{"compound": "Y3Sc2InN6", "space_group": "Pmm2", "method": "TPSSh", "computed band gap [eV]": 1.16}
{"compound": "NdNiAl2", "space_group": "Cmcm", "system": "-2% uniaxial strain along [001]", "method": "PBEsol+DMFT", "remark": "4f levels left out", "computed band gap [eV]": 0.00}
{"compound": "Mn5Fe4Rh", "space_group": "P4/mmm", "method": "optPBE-vdW", "density of states within about 0.2 eV of the Fermi level [states/eV per atom]": 1.163, "spin polarisation near the Fermi level [%]": 59.06, "largest spin moment on one atom [μB]": 2.781}
{"compound": "W3Se2Te4", "space_group": "P-6m2", "system": "+2% biaxial strain in the (0001) plane, other dimensions held", "method": "rev-vdW-DF2", "energy relative to the unstrained cell [meV/atom]": 10.06, "mean in-plane stress, positive in tension [GPa]": 3.203}
{"compound": "ScGaTa2O8", "space_group": "Cm", "method": "r²SCAN", "volume [Å³/atom]": 13.1}
{"compound": "Pb7SnS6Se2", "space_group": "C2/m", "system": "-1.5% biaxial strain in the (100) plane", "method": "PET-OMAD-S (machine-learned potential)", "energy relative to the unstrained cell [meV/atom]": 2.085, "mean in-plane stress, positive in tension [GPa]": -0.846}
{"compound": "Ba3GeAlSn2", "space_group": "Imm2", "method": "r²SCAN", "density of states within about 0.2 eV of the Fermi level [states/eV per atom]": 0.465, "shear modulus (Hill average) [GPa]": 21.77, "Young's modulus (Hill average) [GPa]": 53.78, "Poisson's ratio (Hill average)": 0.235, "longitudinal speed of sound in a polycrystal [km/s]": 3.523, "transverse speed of sound in a polycrystal [km/s]": 2.073}
{"compound": "KAg3ZnC6N6", "space_group": "P312", "method": "r²SCAN", "remark": "doubtful: it relaxed to a cell whose proportions differ from the given one's by over 8%", "mean electron effective mass [m_e]": 0.55}